DFT results

Compound; Symmetry; Case; Functional; Remark; Result
Ce(IO3)2F2; Pna2_1; -; r²SCAN; -; "elastic constant C11 82.0 GPa; elastic constant C12 45.0 GPa; elastic constant C13 11.7 GPa; elastic constant C22 83.6 GPa; elastic constant C23 37.3 GPa; elastic constant C33 81.1 GPa"
SrMg3In2; C2/m; -; r²SCAN; -; "ε_2 at 3 eV excluding the intraband (Drude) term 12; ε_2 at 5 eV excluding the intraband (Drude) term 2.4"
Na3Eu3Bi2Sb; P-62m; 121Sb Mössbauer spectrum; r2SCAN+rVV10; -; "Sb isomer shift relative to InSb 1.35 mm/s; Sb quadrupole coupling constant 3.05 mm/s; electric field gradient V_zz at Sb -6.96 ×10²¹ V/m²; EFG asymmetry (Sb) 0.00"
Hf2Ga; I4/mcm; -; r²SCAN; -; "mean Bader atomic volume of hafnium 18.8 Å^3; mean Bader atomic volume of gallium 21.2 Å^3"
AgMnBr4; C2/m; -; r2SCAN+U+rVV10; -; formation enthalpy -0.76 eV/atom
Nb3Rh2Ir; P4/mmm; -; r²SCAN; -; "real permittivity ε′ at 633 nm 6.2; imaginary relative permittivity (2nk) at 633 nm 32"
HfNbMo; Imma; -; r²SCAN; -; calculated band-gap energy 0.00 eV
Cs2Li2HfTe4; C222; -; HSE; -; "calculated E_g (direct) 2.73 eV; bandgap calculated with spin–orbit coupling (SOC) 2.45 eV; calculated smallest same-k valence-to-conduction gap with SOC 2.69 eV"
HgCdTe2; Pmn2_1; -; r2SCAN+rVV10; -; "elastic constant C44 10.8 GPa; elastic constant C55 10.9 GPa; elastic constant C66 11.6 GPa"
K(HF)(H2PO4); P2_1/c; -; r²SCAN; -; conduction-band effective mass 0.54 mₑ
GdBiCr2O8; Imm2; -; r2SCAN+U; -; formation enthalpy -2.19 eV/atom
Rb2GaCrF6; Fm-3m; -; r2SCAN+U; -; E(VB) − E(VB−1) in the spin channel of the valence-band maximum 0.40 eV
Sr2Ni3RhSb4; P-4m2; -; r²SCAN; -; average volume per atom 21.0 Å^3/atom
Aurivillius-phase lead bismuth niobate; Cmc2_1; -; r²SCAN; -; "shear modulus μ 41.8 GPa; modulus of elasticity 104 GPa; Poisson's ratio (μ) 0.24; volumetric mass density 8.04 g/cm^3; B 64.7 GPa; universal anisotropy factor A_U 1.4"
Cd4ZnO5; I4; -; r²SCAN; -; "rate of change of the band gap with pressure 18.2 meV/GPa; calculated bandgap volume deformation potential α_V -2.62 eV; B 144 GPa"
gadolinium vanadate; I4_1/amd; -; r²SCAN; -; "mean Bader atomic volume of gadolinium 13.9 Å^3; mean Bader atomic volume of vanadium 7.5 Å^3; mean Bader atomic volume of oxygen 15.3 Å^3"
BaSbSe3; P21/c; -; r2SCAN+rVV10; -; average volume per atom 30.3 Å^3/atom
KCr(C2O4)2·2H2O; C2/m; -; r2SCAN+U shifted to the HSE06 gap; -; "refractive index at 589 nm in a direction 23° from the a axis 1.44; refractive index n along [010] at λ = 589 nm 1.58; principal index of refraction at λ = 589 nm with vibration direction 22° from c 1.78"
Sc2SnS4; Cmcm; -; r2SCAN with spin–orbit coupling; -; "valence-band spin splitting 0.00 meV; spin-splitting parameter α of the valence band 0.00 eV Å; conduction band spin-splitting energy 0.00 meV; conduction band spin splitting parameter α_c 0.00 eV Å"
Sc4NiCu2Zn; R-3m; -; r²SCAN; -; average volume per atom 17.0 Å^3/atom
CeNiGa6; P4/mmm; -; r²SCAN; -; "Ga 4s orbital occupancy per atom 1.0; Ga 4s-band center vs. E_F (occupied states) -7.07 eV; Ga 4p orbital occupancy per atom 2.1; Ga 4p-band center vs. E_F (occupied states) -3.85 eV"
Mg5Pt3; I4/mcm; -; r²SCAN; -; "real permittivity ε′ at 633 nm -8.3; imaginary relative permittivity (2nk) at 633 nm 9.7"
LaY2Mg3; P4/mmm; -; r²SCAN; metallic, and in good metals electrons carry most of the heat; "K/G 2.06; longitudinal sound velocity v_L 4.10 km s⁻¹; shear wave velocity 2.22 km s⁻¹; v_m 2.48 km s⁻¹; Θ_D 241 K; minimum phonon thermal conductivity 0.50 W/m-K"
C22H24O6S2; P-1; -; r2SCAN+rVV10; -; valence-band separation E_v1 − E_v2 0.01 eV